DFT results

crystal & symmetry & functional & transverse speed of sound in a polycrystal [km/s] & elastic Debye temperature [K] \\
\hline
monoclinic GeLu₂O₇Si & Cm & PBEsol & 2.952 & 418.2 \\